Computed values

Q: What does r²SCAN give for the Sr-Pd-Au compound SrPd4Au8 (I4/mmm)?
A: The elastic stiffness constant C11 is 214 GPa, the elastic stiffness constant C12 is 80.7 GPa, the elastic stiffness constant C13 is 105 GPa, the elastic stiffness constant C33 is 149 GPa, the elastic stiffness constant C44 is 34.4 GPa and the elastic stiffness constant C66 is 15.1 GPa.

Task: estimate the r2SCAN+U result for CuSbBO5 (C2/c).
Answer: mean Bader basin volume V_Bader of Cu 10.8 Å^3, mean Bader basin volume V_Bader of Sb 8.6 Å^3, mean Bader basin volume V_Bader of B 1.2 Å^3 and mean Bader basin volume V_Bader of O 12.5 Å^3